DFT results

With r²SCAN, we obtain for an O atom (bonded to 1 In, 1 Ga and 1 Zn; 3.99 Å from the defect) at interstitial H (charge -1; as a hydroxyl; nearest metals Ga at 2.4 Å, Ga at 2.5 Å, Zn at 2.5 Å, Zn at 3.2 Å and In at 3.4 Å) in low-density amorphous InGaZnO4 (4.75 g/cm³) (remark: such values missed their lab check; a learned potential made the glass; metals trap two of the electrons, and in HSE06 such forms are almost never as stable as charge +1; includes a lasting rearrangement of the glass; the sign means little, as η is near 1) a NQCC C_Q for ¹⁷O of -4.49 MHz and an electric field gradient asymmetry parameter of 0.92.